First-principles data

compound & symmetry & case & method & lattice constant a [Å] & lattice constant b [Å] & lattice constant c [Å] & density [g/cm³] & mean distance to the nearest neighbour [Å] & shortest distance from Se to its first shell of neighbours [Å] \\
\hline
AgGaSe₂O₈ & C2/m, No. 12 & (001) biaxial strain, ε = -1% & r²SCAN & 8.062 & 5.348 & 7.327 & 4.880 & 1.731 & 1.610 \\